Simulation summary

| Crystal | Symmetry | Case | Theory | Remark | Result |
|---|---|---|---|---|---|
| Ba₃LaSn₂O₉ | P3̄m1 | - | HISS | - | density of states within about 0.4 eV of the Fermi level 0.574 states/eV per atom |
| MgPdGa | P6̄m2 | neutral antisite gallium on the palladium sublattice (GaPd), 36-atom cell | optB88-vdW | - | density of states within about 0.4 eV of the Fermi level 0.332 states/eV per atom |
| In₃Se₄ | R3̄m | cobalt incorporated on the indium sublattice (CoIn) (3-fold site), 1 in 12 | rVV10 | - | density of states within about 0.4 eV of the Fermi level 0.278 states/eV per atom; spin polarisation near the Fermi level -17.69 %; net spin moment of the cell 2.474 μB; largest spin moment on one atom 2.019 μB |
| Nb2W2S5Se3 | P1 | Te substituting for Se (site 3 of 3), 1 in 6 | r2SCAN+SOC | - | density of states within about 0.4 eV of the Fermi level 0.371 states/eV per atom |
| LaRuIn | P31m | neutral ruthenium vacancy (VRu) (next to 3 In and 6 La), 27-atom cell | DFT (r2SCAN) | - | density of states within about 0.4 eV of the Fermi level 0.750 states/eV per atom |
| L12 TaCo3 | Pm-3m | - | DFT (PBEsol) | - | density of states within about 0.4 eV of the Fermi level 1.077 states/eV per atom |
| Mn2CoSn | F-43m | - | hybrid DFT (HSE06) | - | density of states within about 0.4 eV of the Fermi level 0.138 states/eV per atom; spin polarisation near the Fermi level 85.49 %; largest spin moment on one atom 3.917 μB |
| ZrTi₂N | Cmmm | neutral zirconium self-interstitial (Zrᵢ), 36-atom cell | hybrid DFT (HSE06) | - | density of states within about 0.4 eV of the Fermi level 0.363 states/eV per atom |
| Y₅Ge₃ | P6₃/mcm | calcium incorporated on the yttrium sublattice (CaY) (8-fold site), 1 in 20 | hybrid DFT (HSE06) | - | density of states within about 0.4 eV of the Fermi level 0.393 states/eV per atom |
| LaYZnAl | F4̄3m | - | DFT (PBEsol) | - | density of states within about 0.4 eV of the Fermi level 0.789 states/eV per atom |
| Zr₃GeN | Cmcm | molybdenum incorporated on the zirconium sublattice (MoZr) (14-fold site), 1 in 18 | HISS | - | density of states within about 0.4 eV of the Fermi level 0.320 states/eV per atom |
| Hf₃Co | Cmcm | neutral hafnium vacancy (VHf) (15-fold site), 24-atom cell | SOGGA | - | density of states within about 0.4 eV of the Fermi level 1.127 states/eV per atom |
| Ti4AlC2S | P-6m2 | neutral Al vacancy, 32-atom cell | DFT (PBEsol) | - | density of states within about 0.4 eV of the Fermi level 0.441 states/eV per atom |
| YTaCo4B4 | P4/mmm | - | DFT (r2SCAN) | - | density of states within about 0.4 eV of the Fermi level 0.474 states/eV per atom |
| MoNi₅ | F4̄3m | vanadium incorporated on the molybdenum sublattice, 25% V | DFT-LDA | - | density of states within about 0.4 eV of the Fermi level 1.004 states/eV per atom |
| CuO | P4₂/mmc | gallium incorporated on the copper sublattice (GaCu), 1 in 16 | r2SCAN+rVV10 | doubtful: the cells may be in different spin or electronic states, so their differences needn't come from the stated change | density of states within about 0.4 eV of the Fermi level 0.564 states/eV per atom |